First-principles data

| Compound | Case | Theory | Remark | Minimum bond length from adsorbed-species chlorine to surface aluminum [Å] |
|---|---|---|---|---|
| atomic Cl adsorbed on Al-terminated Al3Ti(110) precovered with 10.7 C per nm² | 1.4 nm² cell | rev-vdW-DF2 | the surface itself rearranges; the layer rearranges into a lower form than its reference; the layer has a lower arrangement that the search missed; may include a further rebuilding of the surface | 2.32 |